Calculated properties

| Formula | Symmetry | Functional | ΔE$_{f}$ [eV per atom] |
|---|---|---|---|
| magnesium scandium oxide (Mg$_{2}$Sc$_{6}$O) | Fm-3m, No. 225 | r²SCAN+rVV10 | -0.73 |
| intermetallic MgScZr | P3m1, No. 156 | DFT-HSE06 | 0.01 |